Calculations on Hf0.5Zr0.5O2:Te (Pca2₁, Te on 6.25% of cation sites) (fully relaxed, one Hf15Zr15Te2O64 SQS, uniform switching through the tetragonal P4_2/nmc structure) with DFT-LDA (remark: not checked against measurements) yield a transition-state energy for polarization switching, relative to the initial polar state of 68.8 meV per formula unit, a reaction energy of polarization switching, E_final − E_initial, without dopant rearrangement of 2.4 meV per formula unit and a ½ΔP on switching, c-axis component of 52.7 μC cm⁻².